| Compound | Case | Method | Remark | Nuclear quadrupole coupling constant C_Q of ⁷¹Ga [MHz] |
|---|---|---|---|---|
| a-In–Ga–Zn–O with cation ratio In:Ga:Zn = 2:3:1 | Ga atom (bonded to 5 O; 2.99 Å from the defect) at interstitial H (charge -1; as H on metal; nearest metals Ga at 1.6 Å, Zn at 1.7 Å, Ga at 2.5 Å, Ga at 3.0 Å and In at 3.0 Å) | LAK on r2SCAN geometries | such values missed their lab check; a learned potential made the glass; usually not the lowest form at this charge; includes a lasting rearrangement of the glass | -9.0 |